DFT results

At the ωB97M-V//ωB97X-D3(BJ) level, the gas-phase dissociative ionization e⁻ + AlCl3(NMe3) → AlCl3 + NMe3⁺ + 2 e⁻ (remark: not checked against measurements) shows a thermodynamic energy threshold E_thr at 0 K of 9.61 eV.

According to ωB97M-V//r2SCAN+rVV10, the reaction O-H* + Hf(OtBu)4 → O-Hf(OtBu)3* + tBuOH (Hf(OtBu)4 = tetrakis(tert-butoxo)hafnium) at a full inhibitor layer of bis(dimethylamino)dimethylsilane (bound by SiMe2(NMe2)2 + H* → SiC4H12N* + C2H7N; 1.7 per nm²), less one molecule per cell, on amorphous HfO2 surface bearing 6.7 OH groups per nm² (1.19 nm² supercell) (remark: not checked against measurements; one patch of a glass that a learned potential made) has a transition-state level, with the zero of energy at the separated reactants of -1.16 eV, a change in transition-state energy on inhibition, inhibited minus uninhibited, most favourable site on each surface of 0.96 eV, an energy of the adsorbed products relative to the separated reactants of -1.67 eV and an overall energy change of reaction from isolated reactants to isolated products of -1.19 eV.

At the DFT-HSE06 level, Cl adatom defect on a suspended 1T-SnS2 monolayer (remark: such sites, shapes and spins missed their lab check) shows a h_Cl above the outer atomic plane (q = 0) of 2.22 Å, a q_Bader(Cl), charge state 0 of -0.30 e, an overall spin moment when the charge is -1 of 0.0 μ_B, a shortest Cl–Sn interatomic distance at charge -1 of 2.35 Å, a h_Cl above the outer atomic plane (q = -1) of 2.89 Å and a q_Bader(Cl), charge state -1 of -0.59 e.

At the r2SCAN on r2SCAN+rVV10 geometries level, a surface O atom (bonded to 2 Si, and to Al of the adsorbate; 1.5 Å below the adsorbate-free surface's top heavy atom) beside intact adsorbed AlMe2Cl on CH3-terminated amorphous SiO2 (4.1 Si-CH3 nm⁻²) (adsorbed at a surface density of 0.69 × 10¹⁴ per cm²) (remark: one small patch, and a learned potential made the glass) shows an initial-state Bader charge of O (no core hole) of -1.66 e and a final-state Bader charge of O, including the core-hole charge of -0.96 e.